Computed values

VSi3C4 [P3m1], neutral Si vacancy (site 2 of 3), 32-atom cell, from the pure elements | r2SCAN (remark: doubtful: it includes the strain energy of another functional's geometry) | ΔE_f: 6.13 eV
orthorhombic La2PtAlSi2 (100) surface [Imm2, #44], film thickness 4.3 Å | PBE | mean density of states in a window of roughly ±0.2 eV centred on E_F: 0.885 states/eV per atom
SnGe3 [P63mc], P substituting for Ge (next to 3 Ge and 1 Sn), 1 in 24 | PBE+D3(BJ) (remark: doubtful) | total magnetization of the cell: 0.435 μB | largest single-site spin moment (m_max): 0.040 μB
monoclinic ZrSnS4 [P2/m, #10], two-dimensional (2D) nanosheet, 3-layer | r²SCANh | calculated E_g^dir: 1.779 eV
orthorhombic NbMoSe4 [Pmma, #51], two-dimensional (2D) nanosheet, 1-layer-thick film | PBE+D3(BJ) | mean nearest-neighbour (NN) spacing: 2.554 Å | distance between the outermost atomic planes: 3.392 Å | cell parameter a: 3.365 Å | b lattice parameter: 5.825 Å
cotunnite-type ThS2, As-on-S substitution (As_S) (12-fold site), 1 in every 16 substituted | HSE03 | calculated E_LUMO − E_HOMO: 0.000 eV
PbZnS2 [Cm], (010) surface, 3.8 Å film | RPBE (remark: doubtful: the cells may differ in a second way, such as a distortion that only some of them made, so their differences needn't come from the stated change) | VBM depth below vacuum: 5.40 eV
hexagonal SnSSe [P6_3mc, #186], two-dimensional (2D) nanosheet, 2-layer | PBEsol+D3 (remark: doubtful) | CBM depth below vacuum: 5.47 eV
GeO2 [C2], Ga substituting for Ge (site 2 of 3), 1 in 8 | PBE | total magnetization of the cell: 1 μB | largest single-site spin moment (m_max): 0.162 μB
Ru2PAs [Pmc21] | PBE (remark: without LO-TO splitting) | top zone-centre optical mode: 438 cm⁻¹
zincblende AlAs (110) surface [F-43m, #216], film thickness 6.0 Å | PBE+D3 (remark: doubtful: it includes the strain energy of another functional's geometry) | surface energy σ: 0.94 J/m²
beta-InGaO3 (001) surface, film thickness 5.9 Å | PBEsol | surface energy σ: 1.22 J/m²
rhombohedral CrMnTe2 (11-20) surface [R3m, #160], film thickness 6.6 Å | MACE-MPA-0 (machine-learned potential) | surface energy σ: 0.34 J/m²
rhombohedral ordered W0.25Mo0.75 [R-3m, #166] | EAM (force field) | volume: 15.8 Å3/atom
monoclinic NbWS3Se [C2/m, #12], two-dimensional (2D) nanosheet, 2-layer | PBE+D3(BJ) | work function: 5.91 eV
tetragonal LiGaS2 [I-42d, #122] | SevenNet-0 (machine-learned potential) | lowest q = 0 optical phonon frequency ν_opt (minus sign if imaginary): 107.5 cm⁻¹